DFT results

monoclinic Ga2O3, N_{O} defect, O site with 3 Ga ligands, mean bond length 1.87 Å, net spin moment 0 μB when the charge is +1 and 1 μB when it is 0 | HISS (remark: a lower electronic state was found; one vibration describes it poorly; from an extrapolated curve; such values missed their lab check) | Huang–Rhys factor on the q = 0 potential energy surface, starting from the q = +1 structure 130
α-quartz SiO2 (P3_221), H_{i}–Ga_{Si} pair, N↑ − N↓ equivalent to 0 μB at q = 0 and 1 μB at q = -1 | DD-r²SCAN (remark: it has rearranged away from the named sites; one charge is never the lowest (negative U); one vibration describes it poorly; such values missed their lab check) | Huang–Rhys factor on the q = 0 potential energy surface, starting from the q = -1 structure 81 | ħΩ (charge 0, 0/-1 configuration coordinate) 34 meV | ħΩ (charge -1, 0/-1 configuration coordinate) 33 meV | 0 K emission peak width (FWHM) for capture of a VBM hole by the -1 charge state 0.61 eV
monoclinic HfO2 (P2_1/c), Co_{i} defect, N↑ − N↓ equivalent to 0 μB at q = -1 and 1 μB at q = -2 | HSE06 (remark: a lower electronic state was found; one charge is never the lowest (negative U); one vibration describes it poorly; such values missed their lab check) | Huang–Rhys factor on the q = -1 potential energy surface, starting from the q = -2 structure 78 | ħΩ (charge -1, -1/-2 configuration coordinate) 40 meV | ħΩ (charge -2, -1/-2 configuration coordinate) 26 meV
beta-Si3N4 (P63/m), vacancy of N next to a vacancy of Si, on the N site with 3 Si neighbours at a mean 1.74 Å, net spin 0 μB at charge -1 and 1 μB at charge -2, in a metastable form at charge -2 | HSE06 (remark: a lower electronic state was found; one charge is never the lowest (negative U); one vibration describes it poorly; such values missed their lab check) | Huang–Rhys factor on the q = -1 potential energy surface, starting from the q = -2 structure 26 | ħΩ (charge -1, -1/-2 configuration coordinate) 93 meV | Huang–Rhys factor on the q = -2 potential energy surface, starting from the q = -1 structure 99 | ħΩ (charge -2, -1/-2 configuration coordinate) 29 meV